[Ziman's formula (on r2SCAN's electron-phonon coupling, with PBEsol's spin-orbit correction)] hafnium cadmium nitride (Hf2CdN) (P63/mmc), spin-orbit: if heavy: phonon-limited TCR at 300 K (r2SCAN, including any SOC correction) = 0.379 % per K
[Ziman's formula (on r2SCAN's electron-phonon coupling, with PBEsol's spin-orbit correction)] Lu2SbTe (R-3m), spin-orbit: if heavy: phonon-limited TCR at 300 K (r2SCAN, including any SOC correction) = 0.344 % per K